Computed values

Q: What does vdW-DF-C09 give for a neutral Al vacancy (6-fold site) in Al2O3 (P63/mmc) (40-atom cell)?
A: The net spin magnetization integrated over the cell is 2.999 μB and the largest atomic spin magnetic moment is 0.459 μB.

Q: What does PBEsol give for RhBi2 (P21/c)?
A: The ΔEf is -0.20 eV per atom.

Q: What does HSE06 give for the point defect V_Zr⁰ in monoclinic C₅Ta₂WZr₂ (#12) (30-atom cell, from the pure elements) (remark: doubtful: it includes the strain energy of another functional's geometry)?
A: The formation energy is 6.02 eV.

Task: estimate the HSE12s result for the point defect V_Al⁰ in tetragonal Ag₂AlInPd₂Zr₂ (#115) (32-atom cell).
Answer: density of states N(E) averaged over approximately EF ± 0.4 eV 0.378 states/eV per atom

Task: estimate the HSE12s result for Cu3Sn (P63/mmc).
Answer: density of states N(E) averaged over approximately EF ± 0.4 eV 0.205 states/eV per atom

Task: estimate the r2SCAN+SOC result for the point defect V_In⁰ in hexagonal AuInZr (#194) (36-atom cell, from the pure elements).
Answer: formation energy 0.83 eV

Q: What does r²SCAN give for TiFeNiAl (F-43m)?
A: The density of states N(E) averaged over approximately EF ± 0.4 eV is 0.441 states/eV per atom, the spin polarization ratio near the Fermi energy is 53.44 % and the largest atomic spin magnetic moment is 1.178 μB.

Q: What does LDA (VWN) give for the point defect Bi_Se in tetragonal SeSiU (#139) (25% Bi)?
A: The density of states N(E) averaged over approximately EF ± 0.4 eV is 1.853 states/eV per atom, the spin polarization ratio near the Fermi energy is 54.24 %, the net spin magnetization integrated over the cell is 5.243 μB and the largest atomic spin magnetic moment is 1.465 μB.

Q: What does PBEsol give for the point defect Bi_Te (4-fold site) in triclinic Sc₂Te₃ (#2) (1 in 18)?
A: The a is 4.039 Å, the unit-cell edge length b is 7.103 Å, the lattice parameter c is 10.24 Å, the doped-site bond distance d_avg, averaged over the 4 nearest neighbours is 2.960 Å and the lattice volume change on a per-atom basis is -0.142 %.

Task: estimate the HSE06 result for hexagonal Ca₂IN (#194).
Answer: calculated maximum gap around the Fermi energy 3.437 eV and calculated occupied-unoccupied gap 3.437 eV

Task: estimate the r²SCAN result for cubic IrMgRuSn (#216).
Answer: a 6.292 Å, mass density 11.64 g/cm3, average nearest-neighbor distance 2.724 Å and smallest interatomic separation 2.724 Å

Task: estimate the r²SCAN result for the point defect Ru_In in wurtzite AsIn (25% Ru).
Answer: a 4.186 Å, lattice parameter c 6.867 Å, doped-site bond distance d_avg, averaged over the 4 nearest neighbours 2.434 Å and lattice volume change on a per-atom basis -8.550 %

Q: What does PBEsol give for orthorhombic GeLa₂OSnY₂ (#63)?
A: The ΔEf is -1.47 eV per atom.

Q: What does r2SCAN+SOC give for trigonal Mo₄Ta₃W₂ (#164)?
A: The density of states N(E) averaged over approximately EF ± 0.4 eV is 0.472 states/eV per atom.

Q: What does r²SCAN give for Y4Al3GaO12 (P-1) (remark: doubtful)?
A: The harmonic average of the effective mass of holes over crystal directions is 1.167 m0.

Task: estimate the r²SCAN result for a monoclinic Cd₂Pb₄S₃Se₃(010) slab (#12) (18.5 Å film).
Answer: surface energy per unit area 0.39 J/m²